Calculated properties

compound, space group, system, theory, remark, substitutional energy [eV]
NiGa2O4, Imma, "N substituting for O (next to 3 Ga and 1 Ni), 1 in 16", N12, not the ground state; doubtful: it includes the strain energy of another functional's geometry, 3.59
MoNi₅, "Cmmm, orthorhombic", "Pt substituting for Ni (site 3 of 3), 1 in 30", PET-OMat-S (machine-learned potential), -, -0.39
Cd2HgSe3, Imm2, "As substituting for Hg, 1 in 5", DFT-PBEsol, doubtful: it relaxed to a cell whose proportions differ from the given one's by over 8%, 1.70
Sc2VAlO6, R3, "Ge substituting for Al, 1 in 4", DFT-PBEsol, -, 4.28